{"compound": "copper cobalt oxide (Cu2Co3O5)", "space_group": "No. 156", "method": "r²SCAN", "K_0 [GPa]": 185}
{"compound": "beta-Nb2N", "space_group": "P-31m", "method": "r²SCAN", "shear modulus of elasticity [GPa]": 135, "tensile modulus [GPa]": 348}
{"compound": "lanthanum nickel oxide (La3NiO4)", "space_group": "No. 156", "method": "r²SCAN", "formation energy from the elements [eV atom⁻¹]": -3.10}
{"compound": "tungsten germanide (W7Ge3)", "space_group": "No. 164", "method": "r²SCAN", "total magnetic moment per atom [μ_B/atom]": 0.00}
{"compound": "sodium ytterbium scandium sulfide (NaYbScS3)", "space_group": "No. 12", "method": "HSE", "cell volume per atom [Å³/atom]": 20.9}
{"compound": "HfFe intermetallic", "space_group": "No. 63", "method": "r²SCAN", "K_0 [GPa]": 126}
{"compound": "Mn5SiO12", "space_group": "Cmmm", "system": "(100) surface", "method": "r2SCAN+U", "VBM depth below vacuum [eV]": 7.69}
{"compound": "manganese molybdenum fluoride (Mn2MoF7)", "space_group": "No. 20", "system": "(011) face", "method": "r2SCAN+U", "specific surface energy [J m-2]": 0.68}
{"compound": "ZrErSbO5", "space_group": "No. 60", "system": "spin-paired calculation", "method": "r2SCAN+rVV10", "formation energy from the elements [eV atom⁻¹]": -3.15}
{"compound": "nickel gold selenide (Ni2Au2Se5)", "space_group": "No. 10", "method": "r2SCAN+rVV10", "formation energy from the elements [eV atom⁻¹]": -0.18}
{"compound": "MnNi4Al6 intermetallic", "space_group": "No. 71", "method": "r²SCAN", "cell volume per atom [Å³/atom]": 12.8}
{"compound": "praseodymium cobalt oxide (PrCoO3)", "space_group": "No. 62", "method": "r2SCAN+U", "formation energy from the elements [eV atom⁻¹]": -2.48}
{"compound": "Ti2SiC MAX phase", "system": "(10-12) face", "method": "r²SCAN", "E_vac − E_F [eV]": 3.33}
{"compound": "gold ruthenium fluoride (AuRuF7)", "space_group": "No. 12", "method": "r2SCAN+rVV10", "formation energy from the elements [eV atom⁻¹]": -1.62}
{"compound": "zirconium gallium silicide (ZrGaSi)", "space_group": "No. 63", "method": "r²SCAN", "formation energy from the elements [eV atom⁻¹]": -0.62}
{"compound": "YRh(BO3)2", "space_group": "R-3", "method": "r²SCAN", "ρ_calc [g/cm3]": 4.93, "E_hull (compound itself excluded from the hull) [meV atom⁻¹]": 32, "E_coh per atom [eV atom⁻¹]": 6.43}